DFT results

titanium nitride Ti9N8 [P-31m] by r²SCAN => atomic volume 10.0 Å³/atom
MnNb3S6 [P6322] by r²SCAN => atomic volume 18.4 Å³/atom